Calculated properties

Q: What does PBEsol+SOC give for hexagonal Mg₂PtSi [P6₃/mmc]?
A: The critical temperature for superconductivity with Coulomb parameter μ* = 0.10 is 0.00 K and the critical temperature for superconductivity with Coulomb parameter μ* = 0.16 is 0.00 K.

Q: What does DFT (r2SCAN) give for monoclinic Mn₂RhSe₄ [Cm] (at T = 600 K)?
A: The phonon frequency below which 50% of the heat is carried is 48 cm⁻¹ and the phonon frequency below which 90% of the heat is carried is 102 cm⁻¹.

Task: estimate the r²SCAN+U and PBEsol+U result for monoclinic Cr₃(PO₄)₂ [P2₁/c].
Answer: strongest infrared line wavenumber 954 cm⁻¹, integrated intensity of the strongest infrared absorption band 2028 km/mol, sum of infrared (IR) band intensities 8407 km/mol and highest polar longitudinal optical phonon frequency 1189 cm⁻¹

Q: What does HSE06+SOC give for holes in Zr2SbP [P63/mmc]?
A: The absolute Seebeck coefficient S(T = 600 K) at doping level N = 1e+18 cm⁻³ is -26 μV/K, the absolute Seebeck coefficient S(T = 600 K) at doping level N = 1e+19 cm⁻³ is -26 μV/K, the absolute Seebeck coefficient S(T = 600 K) at doping level N = 1e+20 cm⁻³ is -24 μV/K and the absolute Seebeck coefficient S(T = 600 K) at doping level N = 1e+21 cm⁻³ is 14 μV/K.

Q: What does DFT (r2SCAN) give for cubic ErV₂Al₂₀ [Fd3̄m]?
A: The average on-site IFC (Er) is 83 N/m, the average on-site IFC (V) is 231 N/m and the average on-site IFC (Al) is 109 N/m.

Q: What does DFT (r2SCAN) give for orthorhombic Cs₃PO₄ [Pnma]?
A: The vibrational free energy at 50 K is 58 meV per atom, the vibrational free energy at 100 K is 52 meV per atom, the vibrational free energy at 200 K is 31 meV per atom, the vibrational free energy at 298 K is 1 meV per atom, the vibrational free energy at 600 K is -128 meV per atom and the vibrational free energy at 1000 K is -353 meV per atom.

Q: What does r²SCAN+rVV10 and r²SCAN give for BaAu2GeSe2S2 [C2]?
A: The C46 is -5.6 GPa.

Q: What does r²SCAN+SOC give for mobile holes (h⁺) in triclinic C₂₆H₃₂N₄O₈Zn [P1̄] (remark: The holes are so heavy that they may hop rather than move in bands, which the calculation assumes)?
A: The peak τ-scaled power factor σS²/τ at 300 K is 1.4 ×10¹⁰ W/(m K² s), the peak τ-scaled power factor σS²/τ at 600 K is 0.77 ×10¹⁰ W/(m K² s) and the peak τ-scaled power factor σS²/τ at 900 K is 0.52 ×10¹⁰ W/(m K² s).